First-principles data

r2SCAN+U+rVV10 shifted to the HSE06 gap predicts that NiSnF4 (C2) has a RI (long-wavelength limit) of 1.80, an electronic contribution to the dielectric constant of 3.23, an optical constant n at 589 nm of 1.85, a Δn (long-wavelength limit) of 0.135, a birefringence (λ = 589 nm) of 0.181 and an Abbe's number of 20.
r2SCAN predicts that Tl$_2$CaO$_4$ (Cmcm, #63) has an energy separation between the two highest valence bands of 0.40 eV.
r2SCAN+U+rVV10 gives AlVCl$_6$ (C2/c, #15) an average spin moment per V atom including induced moments of 2 μB.
r2SCAN gives Ca$_2$RuPdSn$_4$ (Amm2, #38) a bare intraband plasma frequency ħω_p of 3.76 eV, a lowest principal unscreened plasma frequency of 3.28 eV, an energy of the lowest plasmon mode of 14.14 eV, a percentage of solar radiation absorbed by an opaque slab of 46 %, a visible light transmission (VLT) through a 10 nm film of 27 % and a width of the hyperbolic region of 0.00 eV.
r2SCAN predicts that Y2Fe15Al2 (R-3m) has a plasma energy ħω_p of 3.25 eV, an rms band velocity at the Fermi level of 3.05 ×10⁵ m/s, an interconnect figure of merit ρλ of 18.1 ×10⁻¹⁶ Ω m², a lowest Drude plasma frequency of 3.12 eV, a largest principal value of ω$_p$ of 3.49 eV and a product of bulk resistivity and mean free path (ρ$_{0λ}$) along the optimal axis of 17.3 ×10⁻¹⁶ Ω m².
r2SCAN+rVV10 predicts that CmSeI (Pmmn, #59) has an a-axis electron effective mass of 2.5 m₀, an electron m* (∥ b) of 4.2 m₀ and an effective electron mass in the c direction of 44 m₀.
r2SCAN predicts that La$_2$Bi$_2$O$_7$ (Fd$\bar{3}$m, #227) has an average partial charge on lanthanum by Bader partitioning of 2.19 e, an average partial charge on bismuth by Bader partitioning of 2.22 e and an average partial charge on oxygen by Bader partitioning of -1.26 e.
r2SCAN+rVV10 predicts that FrAm2Cl8 (C2/m) has a V$_{zz}$ at the Fr nucleus of 3.12 ×10²¹ V/m² and a quadrupole asymmetry parameter for francium of 0.72.
r2SCAN predicts that V$_3$CoIr$_6$ (P2$_1$/m, #11) has a magnetization of 0.022 T and a degree of spin polarisation at the Fermi energy of -19 %.
r2SCAN+rVV10 predicts that La$_6$P$_5$F (C2/m, #12) has a density of states at the Fermi level of 0.30 per eV per atom.
r2SCAN with spin–orbit coupling predicts that Cu2HgSiSe3S (Cm) has an electronic band gap at the r2SCAN+SOC level of 0.35 eV.
r2SCAN predicts that La$_2$RuPt$_3$Al$_4$ (P$\bar{4}$m2, #115) has a G of 39.7 GPa, a modulus of elasticity of 108 GPa, a transverse contraction ratio of 0.36, a density of 9.24 g/cm³, a bulk modulus under hydrostatic loading of 126 GPa and an A^U of 0.03.
HSE06 gives Zr$_2$Fe$_2$Si$_2$C (C2/m, #12) a calculated E$_{gap}$ of 0.00 eV.
r2SCAN predicts that CdV2O6 (Pbcn) has a m$_e$* of 3.30 m₀.
r2SCAN+rVV10 gives Cs$_3$Pm$_3$NpS$_8$ (R$\bar{3}$m, #166) (remark: 4f levels left out) a distance to the convex hull of 17 meV atom⁻¹, a density of 4.60 g/cm³, a net magnetisation without the 4f contribution of 0.00 μB per formula unit and a heat of formation with spin-orbit effects included of -2.073 eV per atom.
r2SCAN+rVV10 shifted to the HSE06 gap gives C10H18P2Pb (C2/c) a RI (long-wavelength limit) of 2.02, an electronic contribution to the dielectric constant of 4.08, an optical constant n at 589 nm of 2.15, a Δn (long-wavelength limit) of 0.263, a birefringence (λ = 589 nm) of 0.392 and a lowest photon energy with direct absorption coefficient α$_{dir}$ ≥ 1 μm⁻¹ of 3.15 eV.
r2SCAN gives Rb3La2YO6 (C2/m) a calculated E$_{gap}$ of 3.86 eV.
r2SCAN gives LaAg6Zn6 (Immm) a calculated E$_{gap}$ of 0.00 eV.
r2SCAN predicts that BaThP2O8 (C2) has a calculated minimum direct band gap with spin-orbit coupling of 5.60 eV.
r2SCAN predicts that WMo2 (Cmmm) has a nearest-neighbour spacing d(Mo–Mo) of 2.73 Å and a d$_{NN}$(W–Mo) of 2.73 Å.
r2SCAN+rVV10 gives RbSnCl2F (P21/m) an electron m* (∥ b) of 0.36 m₀, a m$_e$* at 17° from c of 0.96 m₀ and an effective electron mass at 17° to the a* axis of 1.9 m₀.
r2SCAN predicts that CaLaNi (Cmcm) has a V$_{zz}$ at the Ca nucleus of -1.32 ×10²¹ V/m², a quadrupole asymmetry parameter for calcium of 0.75, a Ca quadrupolar coupling constant C$_Q$ (absolute value) of 1.30 MHz, a frequency of the uppermost Ca NQR line of 0.261 MHz, a V$_{zz}$ at the La nucleus of 4.50 ×10²¹ V/m² and a quadrupole asymmetry parameter for lanthanum of 0.19.
r2SCAN shifted to the HSE06 gap with spin–orbit coupling predicts that PbLuCuS$_3$ (Cmcm, #63) has a refractive index at 589 nm for light polarized along a of 3.48, a n$_b$(589 nm) of 3.37 and an index of refraction along c at a wavelength of 589 nm of 3.28.
r2SCAN+rVV10 gives Ba$_8$RhP$_3$Br$_4$ (R$\bar{3}$m, #166) a m$_e$* of 1.00 m₀.